Simulation summary

HSE06 hybrid DFT run on Ba2Fe2Ti4O13 in C2/m finished: sizes of the largest moments within atomic spheres (Fe) = 3.94 μB, sizes of the largest moments within atomic spheres (O) = 0.11 μB
HSE06 hybrid DFT run on triclinic Na2Ni(SeO4)2 in P-1 finished: sizes of the largest moments within atomic spheres (Ni) = 1.72 μB
HSE06 hybrid DFT run on monoclinic Cu3NiO(PO4)2 in P21/c finished: sizes of the largest moments within atomic spheres (Ni) = 1.74 μB, sizes of the largest moments within atomic spheres (Cu) = 0.76 μB, sizes of the largest moments within atomic spheres (O) = 0.14 μB
HSE06 hybrid DFT run on NiSeO2 in P1 finished: sizes of the largest moments within atomic spheres (Ni) = 1.65 μB
HSE06 hybrid DFT run on monoclinic Pa2IBr8 in C2/m finished: sizes of the largest moments within atomic spheres (Pa) = 0.46 μB
HSE06 hybrid DFT run on monoclinic Li2FeO3 in C2 finished: sizes of the largest moments within atomic spheres (Fe) = 4.00 μB, sizes of the largest moments within atomic spheres (O) = 0.12 μB
HSE06 hybrid DFT run on Tl2CoMnCl6 in P-1 finished: sizes of the largest moments within atomic spheres (Mn) = 4.46 μB, sizes of the largest moments within atomic spheres (Co) = 2.67 μB
HSE06 hybrid DFT run on monoclinic Sr2WMoO6 in P21/c finished: sizes of the largest moments within atomic spheres (Mo) = 1.54 μB, sizes of the largest moments within atomic spheres (W) = 0.40 μB